{"compound": "AuIrLaGe2", "space_group": "P4/nmm, No. 129", "method": "DFT (r2SCAN)", "ratio of absorption cross-section to particle volume for a small sphere suspended in water at wavelengths of 400 to 700 nm [μm²/μm³]": 20, "ratio of absorption cross-section to particle volume for a small sphere suspended in water at wavelengths of 700 to 1350 nm [μm²/μm³]": 6.7}
{"compound": "C9H9N5O3", "space_group": "Cc", "method": "r2SCAN+rVV10", "average C Bader charge [e]": 0.36, "average H Bader charge [e]": 0.22, "average O Bader charge [e]": -0.74, "average N Bader charge [e]": -0.59}
{"compound": "Y2BaGe3O10", "space_group": "P21/m, No. 11", "method": "DFT (r2SCAN)", "Pugh's ratio B/G": 2.62, "speed of sound (longitudinal) [km s⁻¹]": 5.38, "transverse elastic wave velocity vt [km s⁻¹]": 2.71, "mean sound velocity vm [km s⁻¹]": 3.04, "Debye characteristic temperature [K]": 370, "minimum phonon thermal conductivity [W m⁻¹ K⁻¹]": 1.0}
{"compound": "C16H14Ag2CuN6", "space_group": "C2/c, No. 15", "method": "r2SCAN+rVV10", "average Cu Bader charge [e]": 1.21, "average Ag Bader charge [e]": 0.46, "average C Bader charge [e]": 0.33, "average N Bader charge [e]": -1.40, "average H Bader charge [e]": 0.07}
{"compound": "PdSe2", "space_group": "C2/m, No. 12", "method": "DFT (r2SCAN)", "optical reflectivity R at 450 nm [%]": 50, "optical reflectivity R at 550 nm [%]": 56, "optical reflectivity R at 633 nm [%]": 54, "optical reflectivity R at 650 nm [%]": 54}
{"compound": "In8RhU2", "space_group": "P4/mmm, No. 123", "method": "DFT (r2SCAN)", "number of 6d electrons per uranium atom in filled states": 3.0, "occupied U 6d band center relative to the Fermi level [eV]": -2.58, "number of 5f electrons per uranium atom in filled states": 2.9, "occupied U 5f band center relative to the Fermi level [eV]": -0.83, "number of 4d electrons per rhodium atom in filled states": 8.4, "occupied Rh 4d band center relative to the Fermi level [eV]": -2.49}
{"compound": "Zr6BP2", "space_group": "P-62m", "method": "DFT (r2SCAN)", "ratio of absorption cross-section to particle volume for a small sphere suspended in water at wavelengths of 400 to 700 nm [μm²/μm³]": 15, "ratio of absorption cross-section to particle volume for a small sphere suspended in water at wavelengths of 700 to 1350 nm [μm²/μm³]": 3.3}
{"compound": "AgPbF4", "space_group": "I4/mcm", "method": "DFT (r2SCAN)", "E_form [eV per atom]": -2.0}